DFT results

compound; symmetry; functional; result; measured
α-lithium gallate; -; a calculation of effective masses (r²SCAN on HSE06's structure, without spin-orbit coupling); "hole mass in the lightest direction 1.39 mₑ; hole mass in the heaviest direction 1.66 mₑ; holes' distance to the next band at their edge 1.03 eV; electrons' least distance to the next band, among the states near their edge 2.92 eV; holes' least distance to the next band, among the states near their edge 0.10 eV"; -
K3CoF6 (potassium hexafluorocobaltate(III)); Fm-3m, No. 225; DFT (r2SCAN); "density 3.07 g/cm³; energy above competing phases 14 meV/atom; cohesive energy 4.00 eV/atom"; density 3.11 g/cm³ (cubic)
NaSbSe2; R-3m, No. 166; r²SCAN+rVV10; "density-of-states mass of the electrons 0.26 mₑ; electron mass in the lightest direction 0.15 mₑ; electron mass in the heaviest direction 0.99 mₑ; electrons' distance to the next band at their edge 1.23 eV; density-of-states mass of the holes 5.13 mₑ; hole mass in the lightest direction 0.66 mₑ"; -
double perovskite Cs2LiLuCl6; -; r²SCAN+rVV10, harmonic; "highest phonon by r2SCAN with dispersion forces 298 cm⁻¹; frequency of the most imaginary phonon by r2SCAN with dispersion forces (negative, or 0 if there is none) 0 cm⁻¹; frequency of the lowest optical phonon at the zone's centre by r2SCAN with dispersion forces (negative if imaginary) 57 cm⁻¹; frequency of the octahedra's tilt by r2SCAN with dispersion forces (negative if imaginary) 59.7 cm⁻¹"; -